gas-phase conversion of HfCl<sub>4</sub> to Hf(NH<sub>2</sub>NH)Cl<sub>3</sub> via protonolysis by N<sub>2</sub>H<sub>4</sub> with release of HCl
functional: PBE0-D3(BJ)//ωB97X-D3(BJ)
remark: the same calculation in ωB97M-V missed its lab check on transition metals' reaction enthalpies
enthalpy change of the reaction at 298 K: 21.8 kJ/mol

gas-phase reaction W(NtBu)2H(NMe2) → W(NtBu)2 + HNMe2
functional: CCSD(T)//PBE0-D3(BJ)
remark: not checked against measurements
reaction enthalpy ΔH<sub>r</sub> at T = 298 K: 314.1 kJ/mol

gas-phase reaction In(OtBu)3 → In(OH)(OtBu)2 + Me2C=CH2
functional: PBE0-D3(BJ)
remark: not checked against measurements
reaction enthalpy ΔH<sub>r</sub> at T = 298 K: 70.2 kJ/mol
reaction entropy at 298 K and 1 bar: 201 J/(mol K)

gas-phase reaction Ta(iBu)F4 → TaHF4 + Me2C=CH2
functional: ωB97M-V//PBE0-D3(BJ)
remark: not checked against measurements
reaction enthalpy ΔH<sub>r</sub> at T = 298 K: 121.7 kJ/mol
Gibbs energy change on reaction at 298 K and 1 bar: 73 kJ/mol
Gibbs energy change on reaction at 500 K and 1 bar: 38 kJ/mol
Gibbs energy change on reaction at 700 K and 1 bar: 3 kJ/mol